Computed values

Pt3NiGeSi3 (space group Pm) by optB88-vdW (remark: doubtful: it includes the strain energy of another functional's geometry) -> E_mix (ref. Ni4GeSi3 and Pt4GeSi3, both Pm) -1.132 meV per atom